{"compound": "2H-WSe2", "space_group": "P63/mmc", "system": "H at an interstitial site, growth conditions chosen to minimise the dopant's formation energy, H chemical potential -0.71 eV referenced to the element", "method": "r2SCAN+rVV10 with HSE06 band edges", "remark": "not checked against measurements", "formation energy at the VBM for charge state +1 [eV]": 0.91, "formation energy at the VBM for charge state 0 [eV]": 2.08, "formation energy at the VBM for charge state -1 [eV]": 3.56, "defect formation energy at mid-gap [eV]": 1.66}
{"compound": "Si2N2O", "space_group": "Cmc21", "system": "C on N's site next to C on N's site, charge +1, spin 1/2, about C1 symmetry, nucleus: Si with 1 O at 1.59 Å, 1 N at 1.70 Å and 2 C at 1.82 to 1.84 Å, 1.82 Å from the atom with the most spin", "method": "PBEsol on HSE06 geometries", "remark": "this charge is never the stable one; the isotropic part lacks core polarization", "²⁹Si isotropic hyperfine coupling constant [MHz]": 9.57, "A_dip(²⁹Si) (A∥ = A_iso + 2A_dip) [MHz]": -1.43}